DFT results

Q: What does PBEsol give for the (100) surface of LaYbO3 in Pnma (9.0 Å film)?
A: The work function is 4.75 eV.

Task: estimate the vdW-DF2 result for Sc5Ru4In (101) in P4/mmm (12.6-Å-thick slab).
Answer: work function 3.38 eV

Task: estimate the HISS+SOC result for the (110) surface of V2WRh in P4/mmm (4.3 Å film).
Answer: work function 4.39 eV

Task: estimate the r2SCAN result for Ba4Mg5Y (110) in P4/mmm (8.7-Å-thick slab).
Answer: work function 2.66 eV

Q: What does LDA give for Sc5Ru4Pt (101) in P4/mmm (12.5-Å-thick slab)?
A: The work function is 3.24 eV.

Q: What does HSE06 give for a (100) film of CoPt2Ni (film thickness ca. 9 Å, Miller indices {110} in the underlying tetragonal lattice, Sn substitution at the outermost Pt positions) (remark: doubtful)?
A: The work function is 4.54 eV.

Q: What does LDA give for a (010) film of Y2IrGe (about 8 Å thick, orientation given in the ordered crystal's axes, with rhodium in place of the outermost iridium)?
A: The work function is 3.37 eV.

Task: estimate the PBEsol result for Mo3Zn2N (001) in P4132 (6.7-Å-thick slab).
Answer: work function 4.34 eV

Q: What does HSE06 give for Ti2AgCu3 (11-20) in P3m1 (6.7-Å-thick slab)?
A: The work function is 3.87 eV.

Task: estimate the TASK result for Pb2SnS3 (001) in Immm (6.2-Å-thick slab).
Answer: work function 3.13 eV

Task: estimate the MGGAC result for VWMo2Si8 (010) in Cmm2 (3.9-Å-thick slab).
Answer: work function 4.69 eV

Q: What does r2SCAN+rVV10 give for Nb2WTiO8 (010) in Cmmm (10.3-Å-thick slab)?
A: The work function is 4.07 eV.

Q: What does HSE03 give for the (001) surface of Nb6Mo5Ge in Immm (20.3 Å film)?
A: The work function is 4.79 eV.

Task: estimate the MS-B86bl result for Mo2CSi (11-20) in P-6m2 (4.4-Å-thick slab).
Answer: work function 4.02 eV

Q: What does WC give for a sheet of ZrSnSe4 in C2/m (1 ML)?
A: The work function is 5.94 eV.

Q: What does LDA give for WIr (110) in P4/mmm (9.7-Å-thick slab)?
A: The work function is 5.08 eV.